Simulation summary

Within r²SCAN+rVV10, monoclinic UZrS4 (C2/m, no. 12) is found to have a sizes of spin moments (with spin-orbit coupling, U) of 1.72 μB and a net spin moment (with spin-orbit coupling) of 1.90 μB per formula unit.
Within r2SCAN, hexagonal UCoAl4 (P-62m, no. 189) is found to have a sizes of spin moments (with spin-orbit coupling, U) of 1.84 μB.
monoclinic K2CeThTe4 (P2/m, no. 10) was studied in r²SCAN+rVV10, where its sizes of spin moments (with spin-orbit coupling, Ce) equals 1.18 μB and its sizes of spin moments (with spin-orbit coupling, Th) equals 0.16 μB.
Within r2SCAN, Ti2MnIr2AgGa2 (P-4m2) is found to have a sizes of spin moments (with spin-orbit coupling, Mn) of 3.53 μB.